PbGe4Si in P3m1 | MACE-MPA-0 (machine-learned potential) | E_f 0.1 eV per atom
Zn3SSe2 in Cc | PET-OMAD-S (machine-learned potential) | E_f -0.7 eV per atom
PtZn2In in I-4m2 | PBEsol | E_f -0.3 eV per atom
Y2ScZn3 in P4/mmm | WC (remark: doubtful: it includes the strain energy of another functional's geometry) | E_f -0.4 eV per atom
MoAuZn in P4mm | AM05 | E_f 0.1 eV per atom
ordered ZnPbSe₀.₅S₁.₅ in Pm | SevenNet-0 (machine-learned potential) | E_f -0.6 eV per atom
Cs₂SCl₄IBr in I4mm | r2SCAN | E_f -1.1 eV per atom
Ca₂PdAgP₂ in P6̄m2 | r2SCAN | E_f -1.0 eV per atom